We ran M08-HX on Rb4Na2AsP (P-6m2) (on the lattice of K4Na2AsP) and found that its computed electronic band gap is 2.45 eV.